DFT results

tetragonal CoNi5Al2 (space group #139); DFT (PBEsol); K_0 203 GPa